r2SCAN-D4//ωB97X-D3(BJ) gives the gas-phase dissociation SnCl2(NCMe) → SnCl(NCMe) + Cl (NCMe: acetonitrile) (remark: not checked against measurements) a bond dissociation energy at 0 K of 4.07 eV. PBE0-D3(BJ)//ωB97X-D3(BJ) predicts that the gas-phase dissociation CF3CH2OCF2CHF2 → CHF2CF2OCHCF3 + H (parent molecule: 1,1,2,2-tetrafluoroethyl 2,2,2-trifluoroethyl ether) (remark: not checked against measurements) has a bond dissociation energy at 0 K of 4.07 eV. CCSD(T)//ωB97X-D3(BJ) predicts that the gas-phase dissociation SnH2(tBu) → SnH2 + tBu (remark: not checked against measurements) has a bond dissociation energy at 0 K of 1.40 eV. PBE0-D3(BJ)//ωB97X-D3(BJ) gives the gas-phase dissociation InMe2(OiPr) → InMe(OiPr) + CH3 (remark: not checked against measurements) a bond dissociation energy at 0 K of 2.51 eV. ωB97M-V//ωB97X-D3(BJ) predicts that the gas-phase dissociation Zn(EtCp) → Zn + EtCp (remark: not checked against measurements) has a bond dissociation energy at 0 K of 0.55 eV. r2SCAN-D4//ωB97X-D3(BJ) predicts that the vapor-phase elimination of atomic I from ReI5 to give ReI4 (remark: not checked against measurements) has a bond dissociation energy at 0 K of 1.54 eV. PBE0-D3(BJ)//ωB97X-D3(BJ) predicts that the gas-phase dissociation SiF(NHMe) → Si(NHMe) + F (remark: not checked against measurements) has a bond dissociation energy at 0 K of 6.10 eV. PBE0-D3(BJ)//ωB97X-D3(BJ) predicts that the gas-phase dissociation Ti(MeCp)F3 → Ti(MeCp)F2 + F (remark: not checked against measurements) has a bond dissociation energy at 0 K of 5.22 eV. ωB97M-V//ωB97X-D3(BJ) gives the gas-phase dissociation YCl3(OMe2) → YCl3 + Me2O (remark: not checked against measurements) a bond dissociation energy at 0 K of 1.43 eV. B2GP-PLYP-D3(BJ)//ωB97X-D3(BJ) predicts that the vapor-phase elimination of atomic F from IF4 to give IF3 (remark: not checked against measurements) has a bond dissociation energy at 0 K of 1.82 eV. r2SCAN-D4//ωB97X-D3(BJ) predicts that the gas-phase dissociation TiCl2(NMe2)2 → TiCl2(NMe2) + NMe2 (remark: not checked against measurements) has a bond dissociation energy at 0 K of 3.19 eV. r2SCAN-D4//ωB97X-D3(BJ) gives vapor-phase Rh(O2CH)2 splitting into neutral Rh(O2CH) and O2CH fragments (remark: not checked against measurements) a bond dissociation energy at 0 K of 3.95 eV. ωB97M-V//ωB97X-D3(BJ) predicts that the gas-phase dissociation MoCp2F → MoCpF + Cp (remark: not checked against measurements) has a bond dissociation energy at 0 K of 3.41 eV. PBE0-D3(BJ)//ωB97X-D3(BJ) predicts that the gas-phase dissociation BH2(NMe2) → BH(NMe2) + H (remark: not checked against measurements) has a bond dissociation energy at 0 K of 4.34 eV. B2GP-PLYP-D3(BJ)//ωB97X-D3(BJ) gives the gas-phase dissociation NMe3 → NMe2 + CH3 (parent molecule: trimethylamine) (remark: not checked against measurements) a bond dissociation energy at 0 K of 3.20 eV. CCSD(T)//ωB97X-D3(BJ) predicts that the gas-phase dissociation YMe2(OH) → YMe2 + OH (remark: not checked against measurements) has a bond dissociation energy at 0 K of 5.53 eV. PBE0-D3(BJ)//ωB97X-D3(BJ) predicts that the gas-phase dissociation Mo(NtBu)2F2 → Mo(NtBu)2F + F (remark: not checked against measurements) has a bond dissociation energy at 0 K of 5.36 eV. r2SCAN-D4//ωB97X-D3(BJ) predicts that the gas-phase dissociation ZnEt2(NCMe) → ZnEt2 + MeCN (NCMe: acetonitrile) (remark: not checked against measurements) has a bond dissociation energy at 0 K of 0.22 eV. ωB97M-V//ωB97X-D3(BJ) predicts that the gas-phase dissociation MoOI2 → MoOI + I (remark: not checked against measurements) has a bond dissociation energy at 0 K of 3.02 eV. B2GP-PLYP-D3(BJ)//ωB97X-D3(BJ) gives vapor-phase IrH(PF3)3 splitting into neutral IrH(PF3)2 and PF3 fragments (remark: not checked against measurements) a bond dissociation energy at 0 K of 2.31 eV. PBE0-D3(BJ)//ωB97X-D3(BJ) gives the gas-phase dissociation BaO → Ba + O (remark: not checked against measurements) a bond dissociation energy at 0 K of 5.71 eV. B2GP-PLYP-D3(BJ)//ωB97X-D3(BJ) gives the gas-phase dissociation 1-C4H8 → CH3CHCHCH2 + H (parent molecule: 1-butene) (remark: not checked against measurements) a bond dissociation energy at 0 K of 3.48 eV. PBE0-D3(BJ)//ωB97X-D3(BJ) gives the vapor-phase elimination of atomic F from OsO2F to give OsO2 (remark: not checked against measurements) a bond dissociation energy at 0 K of 4.95 eV. r2SCAN-D4//ωB97X-D3(BJ) gives the gas-phase dissociation HfCl2(NH3) → HfCl2 + NH3 (remark: not checked against measurements) a bond dissociation energy at 0 K of 0.93 eV. B2GP-PLYP-D3(BJ)//ωB97X-D3(BJ) gives the vapor-phase elimination of atomic Br from SnClBr to give SnCl (remark: not checked against measurements) a bond dissociation energy at 0 K of 3.39 eV. CCSD(T)//ωB97X-D3(BJ) gives the gas-phase dissociation Et2S2 → CH3CH2SSCH2CH2 + H (parent molecule: diethyl disulfide) (remark: not checked against measurements) a bond dissociation energy at 0 K of 4.26 eV. r2SCAN-D4//ωB97X-D3(BJ) predicts that the gas-phase dissociation PhPO3H2 → C6H6O3P (SMILES [O]P(=O)(O)c1ccccc1) + H (parent molecule: phenylphosphonic acid) (remark: not checked against measurements) has a bond dissociation energy at 0 K of 4.41 eV. PBE0-D3(BJ)//ωB97X-D3(BJ) gives the gas-phase dissociation B2(OH)4 → HOB(OH)B(O)OH + H (parent molecule: tetrahydroxydiboron) (remark: not checked against measurements) a bond dissociation energy at 0 K of 4.33 eV. r2SCAN-D4//ωB97X-D3(BJ) gives the vapor-phase elimination of atomic I from VI4 to give VI3 (remark: not checked against measurements) a bond dissociation energy at 0 K of 2.12 eV. CCSD(T)//ωB97X-D3(BJ) gives the gas-phase dissociation Ru(CO)(CNMe) → Ru(CNMe) + CO (CNMe: methyl isocyanide) (remark: not checked against measurements; some of this molecule's thresholds have a large triples correction; a ground state's spin is unsure) a bond dissociation energy at 0 K of 2.14 eV. ωB97M-V//ωB97X-D3(BJ) predicts that vapor-phase GaCl(OH2) splitting into neutral GaCl and H2O fragments (remark: not checked against measurements) has a bond dissociation energy at 0 K of 0.30 eV. r2SCAN-D4//ωB97X-D3(BJ) gives the gas-phase dissociation 1,3,5-C6H3F3 → C6H3F2 (SMILES Fc1c[c]cc(F)c1) + F (parent molecule: 1,3,5-trifluorobenzene) (remark: not checked against measurements) a bond dissociation energy at 0 K of 5.28 eV.